DFT results

Task: estimate the r²SCAN+D3(BJ) result for NaLiAg2HfS4 (P-42m) (remark: doubtful).
Answer: harmonic mean of the directional hole effective masses 0.927 mₑ

Task: estimate the r2SCAN result for Pb2Sn2SeTe3 (R3m).
Answer: harmonic mean of the directional hole effective masses 0.103 mₑ

Task: estimate the PBEsol+D3(BJ) result for Cd3Mg3Se2Te4 (P3m1).
Answer: harmonic mean of the directional hole effective masses 0.283 mₑ

Q: What does PBEsol give for AlB2P2As (I-4m2)?
A: The harmonic mean of the directional hole effective masses is 0.279 mₑ, the Hill shear modulus is 88.53 GPa, the Hill-averaged Young's modulus is 214.4 GPa, the elastic modulus C11 is 253.8 GPa and the elastic modulus C12 is 31.81 GPa.

Task: estimate the rev-vdW-DF2 result for PdKCsGe2 (P-6m2) (remark: doubtful).
Answer: harmonic mean of the directional hole effective masses 0.484 mₑ

Q: What does WC give for Ba3Zr2PbO9 (P-3m1) (remark: doubtful)?
A: The harmonic mean of the directional hole effective masses is 1.140 mₑ.

Q: What does r²SCAN+rVV10 give for SrVAsO6 (P312) (remark: doubtful)?
A: The harmonic mean of the directional hole effective masses is 5.945 mₑ.

Q: What does optB88-vdW give for Pb6SeSTe4 (C2/m) (remark: doubtful)?
A: The harmonic mean of the directional hole effective masses is 0.127 mₑ.